DFT results

compound  symmetry  system  theory  remark  total spin magnetic moment of the cell [Bohr magnetons]  largest on-site spin moment [Bohr magnetons]
MgO$_{2}$  Pa$\bar{3}$  neutral Li interstitial, 24-atom supercell  revTPSS  -  1  0.137
ZrHfS2Se2  P-3m1  neutral H interstitial, 24-atom cell  GGA-PBEsol  doubtful: the moment doesn't fit the electron count, so bands are partly filled on this k-mesh  0.519  0.145
ISbSe  Pnma  S incorporated on the I sublattice, substitution level 1/8  DFT-LDA  doubtful  0.345  0.051
MgMnTe$_{2}$  P$\bar{4}$m2  In incorporated on the Mg sublattice, substitution level 1/8  RPBE  doubtful  0.486  4.554
GaP  -  neutral Ga vacancy, 32-atom supercell  GGA-PBEsol  doubtful: the moment doesn't fit the electron count, so bands are partly filled on this k-mesh  1.889  0.163
rhombohedral Al$_{4}$C$_{3}$  R$\bar{3}$m  neutral Al vacancy (site 2 of 2), 28-atom supercell  GGA-PBE  doubtful  0.000  0.000
Li$_{4}$O$_{6}$SbV  C2  neutral O vacancy (site 2 of 3), 36-atom supercell  GGA-PBE  -  6.001  1.841
Al$_{2}$Ga$_{3}$InP$_{6}$  P1  neutral Al vacancy (site 2 of 2), 24-atom supercell  GGA-PBE  doubtful  0.115  0.033
β-Y2Si2O7  C2/m  Ga substituting for Si, 25% Ga  r2SCAN meta-GGA  -  1  0.271
Mg3H4O5  P-3m1  neutral Mg vacancy (site 2 of 2), 48-atom cell  rev-vdW-DF2  doubtful: the moment doesn't fit the electron count, so bands are partly filled on this k-mesh  1.89  0.260
corundum-type In2O3  R-3c  Cd substituting for In, 12.5% Cd  mBJ  -  1  0.208
Sc2InAlO6  R3  neutral Sc vacancy (site 1 of 2), 40-atom cell  DFT-LDA  -  3  0.532
Al$_{3}$B$_{5}$N$_{8}$  Cm  C incorporated on the N sublattice (site 4 of 6), substitution level 1/16  DFT-LDA  doubtful  0.500  0.291
C  -  substitutional B impurity in a sheet, doped with 3.12% boron  GGA-PBEsol  doubtful  0.443  0.021
ordered Mg$_{2}$Si$_{0.5}$Ge$_{0.5}$  P4/mmm  Bi incorporated on the Mg sublattice, substitution level 1/16  r2SCAN meta-GGA  doubtful  0.200  0.009
InNaSe$_{2}$  R$\bar{3}$m  Ti incorporated on the In sublattice, doped with 25% titanium  DFT-LDA  doubtful  0.486  0.402
O$_{5}$ScSiY  C2  neutral Y interstitial, 32-atom supercell  vdW-DF2  -  1  0.535
ordered Al$_{0.75}$Ga$_{0.25}$N  Pm$\bar{3}$m  O incorporated on the N sublattice (next to 6 Al), substitution level 1/16  PBE+rVV10L  doubtful  0.186  0.028
orthorhombic La$_{2}$O$_{7}$Ti$_{2}$  Cmc2$_{1}$  Fe incorporated on the Ti sublattice (site 2 of 2), substitution level 1/8  r2SCAN meta-GGA  -  4  2.989
NbO$_{4}$Y  P2/c  Zr incorporated on the Y sublattice, substitution level 1/4  GGA-PBE  -  0.999  0.592
CdMgCl4  I-4  Au substituting for Cd, 1 in 5  GGA-PBEsol  -  1  0.415
ordered Sn$_{0.5}$Si$_{0.5}$O$_{2}$  Cmmm  N incorporated on the O sublattice (4-fold site), doped with 3.12% nitrogen and biaxially strained by +3% in the (010) plane (tetragonal {110})  DFT-LDA  -  1  0.720
InGa3Se2S2  P3m1  neutral Ga vacancy (next to 1 Ga and 3 Se), 32-atom cell  PBE+D3(BJ)  doubtful: the moment doesn't fit the electron count, so bands are partly filled on this k-mesh  0.778  0.121
SeTeW  -  neutral W-on-Te antisite in a sheet, with +1.2% equibiaxial in-plane strain applied to a 36-atom cell  r2SCAN+rVV10  -  2  1.171